Crystal, Space group, System, Method, Remark, Result
Ba2SnPbO6, No. 123, -, DFT (PBEsol), -, computed energy gap 0.0 eV
C16H4Cl4N4, No. 2, ε_biax = +1% in the (010) plane, PBEsol0, -, computed energy gap 2.9 eV
ScTa4Fe5, No. 123, -, MACE-MPA-0 (machine-learned potential), without LO-TO splitting, highest Γ-point phonon frequency 223 1/cm
BaSr3O8, Pmm2, +2.25% shear strain between [001] and [100], hybrid DFT (HSE06), -, R(589 nm) 6.033 %; n at 589 nm 1.651; Im(ñ) at 589 nm 0.000; n at 193 nm 1.806; Im(ñ) at 193 nm 0.165
C4H8N2O2Se, No. 2, under 3 GPa, rVV10, doubtful, electron band mass 3.02 m_0
hexagonal CaH2, -, relaxed from Cmcm, DFT (PBEsol), -, computed E_g (direct) 2.069 eV
Zn2AlNSe2, No. 36, -, DFT (r2SCAN), -, electron band mass 0.18 m_0
MoCrIr6, P4/mmm, -, PBEsol+DMFT, -, largest long-lived d-shell local moment in the paramagnetic state 1.713 μ_B; max. d-shell μ_inst 2.575 μ_B; quasiparticle mass renormalisation 2.144
FeIrPt6, I4/mmm, -, DFT (PBEsol), doubtful, orbital moment m_orb of the most strongly magnetic element 0.075 μ_B
C3H5As3O8, No. 36, -, HSE06+D3(BJ), -, electron band mass 0.91 m_0
Co3RuAg6Cu6, No. 6, -, DFT (PBEsol), -, net magnetic moment μ 0.3 Bohr magnetons per atom
TiPd5Si, P4/mmm, -, PET-OMat-S (machine-learned potential), -, "elastic constant C44 80.50 GPa; ν_H 0.315; speed of sound (longitudinal, polycrystalline) 5.312 km/s; polycrystalline transverse sound velocity 2.760 km/s; Θ_D (elastic) 370.8 K"
HfNbSi2C4, No. 156, -, hybrid DFT (HSE06), doubtful: it includes the strain energy of another functional's geometry, E_f 0.0 eV per atom
Ca2PtRhSi2, P21/m, +1.5% biaxial strain in the (001) plane, DFT (PBEsol), -, volume 20 Å3/atom
HgMoO4, No. 15, -, vdW-DF, doubtful: it includes the strain energy of another functional's geometry, E_f -1.8 eV per atom
Ti6MoSb2, No. 189, -, DFT (PBEsol), -, mass density 6.540 g/cm^3; mean nearest-neighbour distance 2.679 Å; unit cell dimension a 7.332 Å; unit-cell edge length c 3.418 Å; average Mo-site bond length (6 nearest neighbors) 2.508 Å